| Formula | Symmetry | System | Method | Remark | Result |
|---|---|---|---|---|---|
| NiSi2 | Fm-3m | (111) surface, thickness t = 9.3 Å | LDA | - | density of states within about 0.2 eV of the Fermi level 0.354 states/eV per atom |
| Mo2WTa | Fm-3m | (110) surface, thickness t = 6.8 Å | GGA-PBE | - | density of states within about 0.2 eV of the Fermi level 1.108 states/eV per atom |
| TiGeSi | Imm2 | (010) surface, 5.2 Å film | vdW-DF-C09 | - | density of states within about 0.2 eV of the Fermi level 0.757 states/eV per atom |
| Cu3Au-type Pt3Cd | - | (111) surface, thickness t = 6.9 Å | GGA-PBEsol | - | density of states within about 0.2 eV of the Fermi level 1.051 states/eV per atom |
| B27 TiSi | - | (100) surface, thickness t = 9.8 Å | GGA-PBE | - | density of states within about 0.2 eV of the Fermi level 0.580 states/eV per atom |
| lautite (CuAsS) | - | (010) surface, thickness t = 7.7 Å | LDA | - | density of states within about 0.2 eV of the Fermi level 0.317 states/eV per atom |
| Fe2CoNi | P4/mmm | - | GGA-PBEsol | - | density of states within about 0.2 eV of the Fermi level 1.163 states/eV per atom; mean Fermi velocity 2.370 10⁵ m/s; spin polarisation near the Fermi level -75.26 %; largest spin moment on one atom 2.721 μB |
| D019 Co3Mo | P6_3/mmc | (10-10) surface, thickness t = 4.4 Å | RPBE | - | density of states within about 0.2 eV of the Fermi level 1.187 states/eV per atom; spin polarisation near the Fermi level -44.72 %; largest spin moment on one atom 1.588 μB |
| HfTe2 | P-3m1 | - | PW91 | - | density of states within about 0.2 eV of the Fermi level 0.302 states/eV per atom; mean Fermi velocity 5.089 10⁵ m/s |
| Bi2Ca | Cmcm | (001) surface, thickness t = 6.8 Å | GGA-PBEsol | doubtful | density of states within about 0.2 eV of the Fermi level 0.938 states/eV per atom |
| CoVSi | Pnma | (100) surface, thickness t = 11.9 Å | GGA-PBE | - | density of states within about 0.2 eV of the Fermi level 0.780 states/eV per atom |
| FeSn2 | I4/mcm | (101) surface, 4.1 Å film | GGA-PBEsol | not the ground state | density of states within about 0.2 eV of the Fermi level 0.657 states/eV per atom; spin polarisation near the Fermi level 0.44 %; largest spin moment on one atom 2.215 μB |